DFT results

bare (001) surface of monoclinic HfO2, surface Hf atom (bonded to 4 O, and to O of the adsorbate; 0.7 Å below the adsorbate-free surface's top heavy atom) beside intact adsorbed AlMe2(OiPr), adsorbate coverage of 0.95 per nm²; r²SCAN ΔSCF on r²SCAN+rVV10 geometries (remark: its lab check passed, but had no case like this; the surface is metastable, as it has a lower form; at best metastable, as a reacted form is lower; a bond of the surface opens; less sure for a transition metal in a compound); core-level Hf 4f7/2 binding-energy shift (relative to the substrate's own line) 0.00 eV; initial-state part of the Hf 4f7/2 shift (relative to the substrate's own line) -0.21 eV; final-state (screening) part of the Hf 4f7/2 shift (relative to the substrate's own line) 0.21 eV